DFT results

At the MACE-MPA-0 (machine-learned potential) level, Pb_Ag (next to 5 Ag and 7 Au) in Ag₅Au₇ (C2/m) (1 in every 15 substituted) shows an energy of substitution of 0.43 eV.
According to MACE-MPA-0+D3(BJ) (machine-learned potential), P_As in AsOF (P2₁/c) (1 in every 8 substituted) (remark: doubtful: it relaxed to a cell whose proportions differ from the given one's by over 8%) has an energy of substitution of -1.02 eV.
At the DFT (r2SCAN) level, Te_S in Hg₂CdSSe₂ (Cm) (1 in every 6 substituted) shows an energy of substitution of 0.46 eV.
According to DFT (PBEsol), Sn_Si in PdLaMgSi₂ (I4̄m2) (1 in every 10 substituted) has an energy of substitution of 0.45 eV.
According to DFT (r2SCAN), Cu_Ir (11-fold site) in Ir₃Si₂ (P3̄m1) (1 in every 18 substituted) has an energy of substitution of 1.64 eV.
At the hybrid DFT (HSE06) level, Si_Sb in BiSbTe (Pnma) (1 in every 8 substituted) (remark: doubtful: it includes the strain energy of another functional's geometry) shows an energy of substitution of 1.34 eV.
At the r²SCAN+D3(BJ)-ATM level, Ru substituting for Si in stannite Cu2HgSiTe4 (I-42m) (1 in 5) shows an energy of substitution of 0.87 eV.
At the DFT (r2SCAN) level, Co substituting for Al (6-fold site) in Pt2Al3 (P-3m1) (1 in 18) shows an energy of substitution of 1.93 eV.
At the rVV10 level, N_S (site 2 of 3) in W₂NbS₃Te₃ (Cm) (1 in every 9 substituted) shows an energy of substitution of 1.40 eV.
According to hybrid DFT (HSE06), Ag_Ir (11-fold site) in Ir₃Ta₂Mg₂ (R3̄m) (1 in every 12 substituted) has an energy of substitution of 2.91 eV.
According to AM05, Cu substituting for Mg in Mg3RhPd2Ga3 (P-62m) (1 in 9) (remark: doubtful: it includes the strain energy of another functional's geometry) has an energy of substitution of 0.84 eV.
According to SevenNet-0 (machine-learned potential), Hf_Ta (site 3 of 3) in MoTa₅ (C2/m) (1 in every 20 substituted) has an energy of substitution of 0.39 eV.
At the hybrid DFT (HSE06) level, Ti_Cr in Ga₄Cr (R3̄m) (1 in every 5 substituted) shows an energy of substitution of 0.11 eV.
At the DFT (r2SCAN) level, Sb_Si (site 4 of 4) in NiPdHf₂Si₄ (Pm) (1 in every 16 substituted) shows an energy of substitution of 0.46 eV.
At the SevenNet-l3i5 (machine-learned potential) level, Zn_Ga in GaInAg₂Ca₄ (R3̄m) (1 in every 4 substituted) shows an energy of substitution of 0.40 eV.
At the DFT (r2SCAN) level, Pd_Au in Au₆MgBa₂Si (R3̄m) (1 in every 18 substituted) shows an energy of substitution of -0.16 eV.